Calculated properties

Crystal  Space group  Case  Theory  Mean radial displacement of the defect's first coordination shell (positive outward) [Å]  max. displacement of host atoms [Å]
KLaC4  C2  neutral C vacancy (5-fold site), 24-atom cell  GGA-PBEsol  -0.303  0.558